Computed values

Compound; System; Functional; Remark; Length of the new C-Hf bond in the product [Å]
fluorinated m-HfO2(-111), F areal density 18.3 × 10¹⁴ cm⁻²; "ligand transfer F* + Al(CH3)3 → CH3* + AlF(CH3)2, which hands CH3 to a top Hf atom (originally bonded to 5 F and 3 O; already with 2 CH3 in place of as many F), 1.31 nm² cell"; r2SCAN+rVV10; "a surface atom is also pulled from its site; the starting surface has a lower form; the surface is metastable, as it has a lower form"; 2.17